pristine Mo(110), band of the antisymmetric C-H stretch of CH3 bonded to N (2 modes per cell) at the reacting site after the step SiMe3(NMe2) → SiMe3* + NMe2*, 1.1 nm² surface cell by r²SCAN+rVV10 (remark: such values missed their lab check in r2SCAN+rVV10; the product may have lower forms) → harmonic freq. (intensity-weighted avg.) 3009 cm-1, Morse estimate of the anharmonic vibrational wave number 2867 cm-1, harmonic band position after H → D exchange 2230 cm-1
β-Si3N4(10-10) surface terminated with 4.5 NH2 and 4.5 NH per nm², band of the Si-N stretch of NH2 bonded to Si (2 modes per cell) at the reacting site after the step N-H* + HfCl4 → N-HfCl3* + HCl, 1.3 nm² surface cell by r²SCAN+rVV10 (remark: such values missed their lab check in r2SCAN+rVV10; the product may have lower forms) → harmonic freq. (intensity-weighted avg.) 804 cm-1, harmonic band position after H → D exchange 773 cm-1
zinc-blende SiGe in #216, nearest-neighbor P(Ge)–O(i) pair, an ordered alloy, charge -1, C2v symmetry, local vibrational mode: the 6th highest of 8, in a phonon gap by r2SCAN (remark: its lab check passed, but had no case like this) → harmonic frequency ω 320 cm-1, harmonic LVM frequency with the defect's ¹⁶O replaced by ¹⁸O 317 cm-1
amorphous InGaZnO4 with 6.9 OH per nm², band of the bend of OH bonded to Ga and In (mixed with the Si-O stretch of O bonded to Ga and Si; one mode per cell) at the reacting site after the step O-H* + O-SiH3* → (O)2SiH2* + H2 (earlier: SiH3(NiPr2) binds at O-H and loses NiPr2 as HNiPr2), 1.2 nm² cell by r²SCAN+rVV10 (remark: such values missed their lab check in r2SCAN+rVV10; one small patch, and a learned potential made the glass; the product may have lower forms) → harmonic frequency ω 958 cm-1
wurtzite GaN in P63mc, Ge on Ga's site next to interstitial N, charge +1, C1 but nearly Cs symmetry, local vibrational mode: the highest of 4, mainly a stretch of N-N by RPBE at r²SCAN's lattice → harmonic frequency ω 1268 cm-1
ZnSe (zinc selenide), H(i), charge -1, C2v symmetry, local vibrational mode: the 3rd highest of 3, a bend or wag of H across its bonds to Zn and Zn by RPBE at r²SCAN's lattice (remark: the structure may be metastable in r2SCAN) → vibrational wavenumber in the harmonic approximation using a cell with 64 sites and a single k point 715 cm-1
Si(001)-2×1 with adsorbed H on all spectator sites, band of the Si-B stretch of BH2 bonded to two Si (one mode per cell) at the reacting site after the step BH3(g) → BH2* + H* (at neighbouring atoms of two dimers in one row (bare Si and bare Si)), 2.4 nm² surface cell by PBEsol (remark: the product may have lower forms) → harmonic frequency ω 718 cm-1
α-cristobalite SiO2(101) with a single-silanol density of 4.9 nm⁻², band of the bend of CH bonded to two C and Hf (the 5th highest in wavenumber of 7 such; one mode per cell) at the reacting site after the step O-H* + Hf(MeCp)2Me(OMe) → O-Hf(MeCp)Me(OMe)* + MeCpH, 1.6 nm² surface cell by PBEsol (remark: such values missed their lab check in r2SCAN+rVV10; the product may have lower forms) → harmonic frequency ω 881 cm-1
pristine Ru(0001), band of the symmetric Ru-Si stretch of SiH bonded to three Ru (mixed with the wag of H bonded to Ru and Si; one mode per cell) at the reacting site before the step Cl* + SiH3* → SiH3Cl (earlier: SiH3Cl dissociates at its bond to Cl), 1.0 nm² surface cell by rev-vdW-DF2 (remark: such values missed their lab check in r2SCAN+rVV10) → harmonic frequency ω 389 cm-1
pristine Rh(111), band of the in-plane vibration of H bonded to three Rh (the lower in wavenumber of 2 such; one mode per cell) at the reacting site before the step OMe* + H* → MeOH (earlier: MeOH dissociates at a bond to H), 1.0 nm² surface cell by PBEsol (remark: such values missed their lab check in r2SCAN+rVV10) → harmonic frequency ω 752 cm-1
MgO (magnesium oxide), nearest-neighbor B(Mg)–Sc(Mg) pair, charge +2, Cs symmetry, local vibrational mode: the 2nd highest of 4 by r2SCAN (remark: its lab check passed, but had no case like this) → harmonic frequency ω 1144 cm-1, mode wavenumber in the harmonic approximation (defect B as B-10 rather than B-11) 1186 cm-1, harmonic frequency ω with an O atom 1.41 Å away from the defect's B labeled as ¹⁸O instead of ¹⁶O 1136 cm-1
otherwise H-terminated Ge(110), band of the Ge-H stretch of GeH bonded to three Ge (one mode per cell) beside the reacting site before the step SiH4(g) → SiH3* + H* (at two bonded surface atoms (bare Ge and bare Ge)), 1.4 nm² surface cell by r²SCAN+rVV10 → harmonic frequency ω 2020 cm-1, Morse estimate of the anharmonic vibrational wave number 1939 cm-1, harmonic band position after H → D exchange 1438 cm-1
hydroxylated monoclinic ZrO2(001), with 7.5 bridging OH per nm², band of the O-H stretch of OH bonded to two Zr (one mode per cell) at the reacting site after the step O-H* + MoO2Cl2 → O-MoO2Cl* + HCl, 1.1 nm² cell by PBEsol (remark: such values missed their lab check in r2SCAN+rVV10; the product may have lower forms) → harmonic frequency ω 3728 cm-1
3C-SiC in F-43m, interstitial C, 3C polytype, charge +2, D2d symmetry, local vibrational mode: the highest of 2, mainly a stretch of C-C by PBEsol at r²SCAN's lattice → harmonic frequency ω 1710 cm-1
tungstenite (WS2) in #194, nearest-neighbor N(S)–Va(S) pair, 2H polytype, at the measured lattice, charge +1, C3v symmetry, local vibrational mode: the highest of 2, 2-fold degenerate by RPBE → harmonic frequency ω 721 cm-1
hexagonal La2O3 in P-3m1, Si on La's site next to Y on La's site, charge +1, C1 but nearly Cs symmetry, local vibrational mode: the 2nd highest of 4 by RPBE at r²SCAN's lattice (remark: its lab check passed, but had no case like this) → harmonic frequency ω 816 cm-1